Computed values

When Ca on Ga's site next to Ca on Ga's site in wurtzite GaN [P63mc] is calculated with HSE06 (remark: the host may rearrange around Ca_Ga–Ca_Ga(+1)), the M_tot (q = +1) is 1 Bohr magnetons.